Task: estimate the PBE+D3(BJ) result for NbWS$_{4}$ (space group Cm) ((100) biaxial strain, ε = +1.2%).
Answer: average volume per atom 18 A^3/atom

Q: What does DFT-PBEsol give for Ce$_{2}$RuAlO$_{6}$ (space group P4/mmm)?
A: The average volume per atom is 11 A^3/atom.